DFT results

| Compound | Symmetry | Case | Functional | Remark | Density of states within about 0.4 eV of the Fermi energy [states/eV per atom] |
|---|---|---|---|---|---|
| NbWS2Te2 | P3m1 | tantalum on the niobium site, 11.1% Ta-doped | DFT (r2SCAN) | doubtful: the cells may differ in a second way, such as a distortion that only some of them made, so their differences needn't come from the stated change | 0.374 |